DFT results

We ran DFT-HSE06 on Sc on Hf's site next to Zr on Hf's site in monoclinic HfO2 (P21/c) (charge +1, spin 1, about C1 symmetry, nucleus: Hf with 7 O at 2.04 to 2.24 Å, 2.16 Å from the atom with the most spin) (remark: the isotropic part lacks core polarization) and found that its isotropic ¹⁷⁷Hf hyperfine coupling a is -8.94 MHz and its axial ¹⁷⁷Hf hyperfine coupling b (A∥ = a + 2b) is -0.41 MHz.